1. L12 VAl3 (space group Pm-3m): r2SCAN bulk elastic modulus 103 GPa
2. MoNi9Zn2 (space group P4/mmm, No. 123): r2SCAN bulk elastic modulus 211 GPa
3. LaAu3Sn2 (space group P6/mmm, No. 191): r2SCAN bulk elastic modulus 88 GPa
4. Sc4TiN5 (space group Immm, No. 71): PBEsol bulk elastic modulus 230 GPa